GeSe, S substituting for Se in a sheet, 1 in 18 | HSE06@PBE | E_vac − E_VBM: 4.81 eV
monoclinic Sc2BiSbSe4Te2 [Cm], sheet, layer count 1 | vdW-DF-cx (remark: doubtful) | E_vac − E_VBM: 4.65 eV
Sb4Se3Te3 [C2/m], sheet, 2 layers | PBE+D3 | E_vac − E_VBM: 4.76 eV
germanium(II) telluride, (11-20) film, ~13 Å thick | PBE | E_vac − E_VBM: 4.76 eV
trigonal MoSTe [P3m1], sheet, thickness of 2 layers | PBE+D3(BJ) (remark: doubtful) | E_vac − E_VBM: 5.87 eV
InGa2P3 [Cmc21], (110) surface, 7.7 Å film | PBEsol | E_vac − E_VBM: 5.54 eV
trigonal Ge2SbAlS5 [P3m1], sheet, layer count 1 | LDA (remark: doubtful) | E_vac − E_VBM: 5.14 eV
AlBP2, sheet | revPBE+D3(BJ) | E_vac − E_VBM: 5.19 eV
hexagonal zinc telluride (11-20) [P63mc], 4.2 Å thick film | HSE06@PBE | E_vac − E_VBM: 6.08 eV [lab value: ZnTe (F-43m): ionisation energy 5.79 eV]
rhombohedral diantimony tritelluride [R-3m], sheet, thickness of 3 layers | PBEsol+D3 | E_vac − E_VBM: 4.48 eV
reidite (ZrSiO4) [I41/a], (001) surface, 13.3 Å film | PBE+rVV10L | E_vac − E_VBM: 7.42 eV
monoclinic ordered W0.5Mo0.5Te2 [Cm], sheet, thickness of 3 layers | PBE+D3(BJ) (remark: doubtful) | E_vac − E_VBM: 4.68 eV
rhombohedral HgSnCO (11-20) [R3m], 7.2 Å thick film | r2SCAN | E_vac − E_VBM: 5.50 eV
rock-salt caesium fluoride (110) [Fm-3m], 4.3 Å thick film | PBE+D3 | E_vac − E_VBM: 4.80 eV
rhombohedral Bi2Se3 [R-3m], sheet, 3 layers | PBE+D3(BJ) | E_vac − E_VBM: 5.47 eV
monoclinic TlBS3 (010) [P21/c], 11.8 Å thick film | HSE06@PBE | E_vac − E_VBM: 5.34 eV
beta-GaS [P63/mmc], sheet, 4 layers | r²SCAN+D4 | E_vac − E_VBM: 5.92 eV [lab value: GaS (P63/mmc): ionisation energy 6.5 eV]
monoclinic zinc germanium dinitride (010) [P21/c], 15.9 Å thick film | r2SCAN | E_vac − E_VBM: 6.05 eV
MgO [Fm-3m], (110) surface, 6.0 Å film | PBE | E_vac − E_VBM: 4.74 eV [lab value: MgO (Fm-3m): ionisation energy 9.1 eV (UPS)]
monoclinic BaNCSCl (010) [P21/m], 9.1 Å thick film | PBE0@PBE | E_vac − E_VBM: 6.75 eV
rhombohedral ordered InSe0.5S0.5 [R3m], sheet, layer count 1 | LDA (remark: doubtful) | E_vac − E_VBM: 6.32 eV
rock-salt stannous telluride (110), 9.1 Å thick film | MS2 | E_vac − E_VBM: 4.44 eV
tetragonal ordered Cd0.5Zn0.5Te (110) [I-42d], 8.9 Å thick film | PBE+D3(BJ) | E_vac − E_VBM: 5.22 eV
trigonal MoSeTe [P-3m1], sheet, thickness of 2 layers | LDA | E_vac − E_VBM: 4.36 eV
rhombohedral sodium yttrium sulfide (11-20) [R-3m], 3.9 Å thick film | r2SCAN | E_vac − E_VBM: 5.85 eV
trigonal tin monophosphide (11-20) [P-3m1], 4.2 Å thick film | BLYP | E_vac − E_VBM: 4.09 eV
Ga3PAs2 [Imm2], (100) surface, 8.0 Å film | PBE+D3 | E_vac − E_VBM: 5.11 eV
ordered GaTe0.5S0.5, sheet | LDA (remark: doubtful) | E_vac − E_VBM: 4.91 eV
trigonal Si2CGe (11-20) [P3m1], 6.9 Å thick film | r2SCAN | E_vac − E_VBM: 4.81 eV
gallium monotelluride, sheet | PBE | E_vac − E_VBM: 5.31 eV
monoclinic ZrSnS4 [P2/m], sheet, thickness of 4 layers | r2SCAN | E_vac − E_VBM: 6.76 eV
monoclinic BeZnSTe (010) [Cm], 5.8 Å thick film | HSE06@PBE | E_vac − E_VBM: 6.23 eV